Simulation summary

Compound; Case; Theory; Remark; Zinc-67 quadrupolar coupling C_Q [MHz]
low-density amorphous structure of InGaZnO4 at 5.24 grams per cubic centimetre; Zn atom (bonded to 4 O at 1.90 to 2.06 Å), quenched structure 2, no defects; HSE06 on r²SCAN geometries; "such values missed their lab check; a learned potential made the glass"; -21.0